amorphous In-Ga mixed oxide with a molar In-to-Ga ratio of 1:2, O atom (neighbours Ga at 1.80 Å (which has 4 O), In at 2.10 Å (5 O), In at 2.31 Å (6 O)), defect-free, melt-quenched sample 8, broadened by 1 eV, energy scale aligned to the experimental peak of ZnO
functional: r²SCAN with half a core hole
remark: not checked against measurements; a learned potential made the glass
peak cross-section of the O K-edge absorption (1st of 3 peaks): 0.99 Mb
peak cross-section of the O K-edge absorption (2nd of 3 peaks): 1.13 Mb
peak cross-section of the O K-edge absorption (3rd of 3 peaks): 0.53 Mb